First-principles data

* the gas-phase dissociation AuMe(CNMe) → AuMe + CNMe, CNMe: methyl isocyanide: B2GP-PLYP-D3(BJ)//ωB97X-D3(BJ) (remark: not checked against measurements) bond strength (BDE, 0 K) 1.89 eV
* gas-phase dissociation CoCp(NH3) → Co(NH3) + Cp: ωB97M-V//ωB97X-D3(BJ) (remark: not checked against measurements; a ground state's spin is unsure) bond strength (BDE, 0 K) 3.49 eV
* F atom loss from gaseous C<sub>2</sub>F<sub>3</sub>Cl to form CF<sub>2</sub>CCl, parent molecule: chlorotrifluoroethylene: r2SCAN-D4//ωB97X-D3(BJ) (remark: not checked against measurements) bond strength (BDE, 0 K) 4.91 eV
* O atom loss from gaseous RuOBr<sub>4</sub> to form RuBr<sub>4</sub>: B2GP-PLYP-D3(BJ)//ωB97X-D3(BJ) (remark: not checked against measurements) bond strength (BDE, 0 K) 3.87 eV
* O atom loss from gaseous NbOBr<sub>3</sub> to form NbBr<sub>3</sub>: B2GP-PLYP-D3(BJ)//ωB97X-D3(BJ) (remark: not checked against measurements) bond strength (BDE, 0 K) 7.78 eV
* gas-phase dissociation MoCp2Me → MoCp2 + CH3: r2SCAN-D4//ωB97X-D3(BJ) (remark: not checked against measurements) bond strength (BDE, 0 K) 1.67 eV
* the gas-phase dissociation SiH3(StBu) → SiH2(StBu) + H: B2GP-PLYP-D3(BJ)//ωB97X-D3(BJ) (remark: not checked against measurements) bond strength (BDE, 0 K) 3.69 eV
* Cl atom loss from gaseous GeCl(OH) to form Ge(OH): ωB97M-V//ωB97X-D3(BJ) (remark: not checked against measurements) bond strength (BDE, 0 K) 4.30 eV
* gas-phase dissociation GeMe(SiH3) → GeMe + SiH3: B2GP-PLYP-D3(BJ)//ωB97X-D3(BJ) (remark: not checked against measurements) bond strength (BDE, 0 K) 2.39 eV
* O atom loss from gaseous PdOF to form PdF: PBE0-D3(BJ)//ωB97X-D3(BJ) (remark: not checked against measurements) bond strength (BDE, 0 K) 2.85 eV
* Cl atom loss from gaseous CH<sub>3</sub>Cl to form CH<sub>3</sub>: r2SCAN-D4//ωB97X-D3(BJ) (remark: not checked against measurements) bond strength (BDE, 0 K) 3.39 eV
* gas-phase diatomic RuI dissociating to Ru + I: B2GP-PLYP-D3(BJ)//ωB97X-D3(BJ) (remark: not checked against measurements; includes a large, rough spin-orbit shift; an atom's spin-orbit lowering may be too small) bond strength (BDE, 0 K) 2.62 eV